monoclinic K2TiHF7 (P2_1/m) was studied in r2SCAN+U+rVV10, where its electrons' least distance to the next band, among the states near their edge equals 0.00 eV, its distance from the electrons' edge to the other spin's equals 0.00 eV, its electrons' distance to the next band at their edge equals 0.04 eV, its holes' least distance to the next band, among the states near their edge equals 0.00 eV, its hole mass in the lightest direction equals 7.13 mₑ and its distance from the holes' edge to the other spin's equals 0.00 eV.